1. Sr2SeBr2 in R-3m: PBEsol+D3(BJ)+SOC orientationally averaged effective hole mass (harmonic average) 0.885 m0